First-principles data

- Cr$_{3}$S$_{4}$ (2L): r2SCAN+rVV10 layer-breathing force constant per unit area (K$_{z}$) 60.1 GPa/nm, tangential stiffness 21.2 GPa/nm, spacing between the closest atomic planes of the two layers 2.94 Å
- InTeI (2L): r2SCAN+rVV10 (remark: this method failed a lab check: normal stiffness) layer-breathing force constant per unit area (K$_{z}$) 27.7 GPa/nm
- Sr(OH)$_{2}$(H$_{2}$O) (2L): r2SCAN+rVV10 (remark: this method failed a lab check: normal stiffness) layer-breathing force constant per unit area (K$_{z}$) 153 GPa/nm
- Nb$_{2}$CS$_{2}$ (2L): r2SCAN+rVV10 layer-breathing force constant per unit area (K$_{z}$) 64.8 GPa/nm, tangential stiffness 19.0 GPa/nm, spacing between the closest atomic planes of the two layers 3.00 Å
- Sb$_{2}$Se$_{3}$ (2L): r2SCAN+rVV10 layer-breathing force constant per unit area (K$_{z}$) 41.6 GPa/nm, tangential stiffness 17.2 GPa/nm, spacing between the closest atomic planes of the two layers 2.83 Å
- bilayer HfZrS6: r2SCAN+rVV10 layer-breathing force constant per unit area (K$_{z}$) 63.5 GPa/nm, tangential stiffness 19.0 GPa/nm, spacing between the closest atomic planes of the two layers 3.03 Å
- CdI$_{2}$O$_{6}$ (2L): r2SCAN+rVV10 (remark: this method failed a lab check: normal stiffness) layer-breathing force constant per unit area (K$_{z}$) 107 GPa/nm
- TiTeSe (2L): r2SCAN+rVV10 layer-breathing force constant per unit area (K$_{z}$) 59.1 GPa/nm, tangential stiffness 19.4 GPa/nm, spacing between the closest atomic planes of the two layers 3.23 Å
- Ni$_{2}$PTe$_{2}$ (2L): r2SCAN+rVV10 layer-breathing force constant per unit area (K$_{z}$) 46.9 GPa/nm, tangential stiffness 4.27 GPa/nm, spacing between the closest atomic planes of the two layers 3.56 Å
- bilayer Nb3Br8: r2SCAN+rVV10 (remark: this method failed a lab check: normal stiffness) layer-breathing force constant per unit area (K$_{z}$) 48.5 GPa/nm
- Pd$_{5}$AlI$_{2}$ (2L): r2SCAN+rVV10 (remark: this method failed a lab check: normal stiffness) layer-breathing force constant per unit area (K$_{z}$) 47.8 GPa/nm
- PdTeI$_{2}$ (2L): r2SCAN+rVV10 (remark: this method failed a lab check: normal stiffness) layer-breathing force constant per unit area (K$_{z}$) 36.2 GPa/nm
- bilayer Co2SbTe2: r2SCAN+rVV10 layer-breathing force constant per unit area (K$_{z}$) 94.7 GPa/nm, tangential stiffness 39.6 GPa/nm, spacing between the closest atomic planes of the two layers 2.90 Å
- TiSe$_{3}$ (2L): r2SCAN+rVV10 layer-breathing force constant per unit area (K$_{z}$) 62.9 GPa/nm, tangential stiffness 15.2 GPa/nm, spacing between the closest atomic planes of the two layers 3.19 Å
- bilayer VPS3: r2SCAN+rVV10 layer-breathing force constant per unit area (K$_{z}$) 54.5 GPa/nm, tangential stiffness 13.8 GPa/nm, spacing between the closest atomic planes of the two layers 3.27 Å
- bilayer MoZnTeO6: r2SCAN+rVV10 (remark: this method failed a lab check: normal stiffness) layer-breathing force constant per unit area (K$_{z}$) 112 GPa/nm
- CrO$_{2}$F$_{2}$ (2L): r2SCAN+rVV10 (remark: this method failed a lab check: normal stiffness) layer-breathing force constant per unit area (K$_{z}$) 53.9 GPa/nm
- PbBi$_{2}$Te$_{2}$S$_{2}$ (2L): r2SCAN+rVV10 layer-breathing force constant per unit area (K$_{z}$) 32.0 GPa/nm, tangential stiffness 13.5 GPa/nm, spacing between the closest atomic planes of the two layers 3.17 Å
- TaRuSe$_{4}$ (2L): r2SCAN+rVV10 layer-breathing force constant per unit area (K$_{z}$) 58.5 GPa/nm, tangential stiffness 20.6 GPa/nm, spacing between the closest atomic planes of the two layers 2.65 Å
- CaB$_{2}$N$_{2}$H$_{10}$ (2L): r2SCAN+rVV10 (remark: this method failed a lab check: normal stiffness) layer-breathing force constant per unit area (K$_{z}$) 74.0 GPa/nm
- bilayer InSe: r2SCAN+rVV10 layer-breathing force constant per unit area (K$_{z}$) 39.6 GPa/nm, tangential stiffness 12.4 GPa/nm, spacing between the closest atomic planes of the two layers 3.11 Å
- bilayer SnBi2S4: r2SCAN+rVV10 layer-breathing force constant per unit area (K$_{z}$) 36.6 GPa/nm, tangential stiffness 15.8 GPa/nm, spacing between the closest atomic planes of the two layers 2.77 Å
- TaFeTe$_{4}$ (2L): r2SCAN+rVV10 layer-breathing force constant per unit area (K$_{z}$) 53.5 GPa/nm, tangential stiffness 18.2 GPa/nm, spacing between the closest atomic planes of the two layers 2.82 Å
- Ta$_{2}$Pd$_{3}$Te$_{5}$ (2L): r2SCAN+rVV10 layer-breathing force constant per unit area (K$_{z}$) 55.1 GPa/nm, tangential stiffness 18.3 GPa/nm, spacing between the closest atomic planes of the two layers 2.92 Å